Mg3Pd2Ga4 in C2/m | r²SCAN | elastic stiffness constant C46 17.5 GPa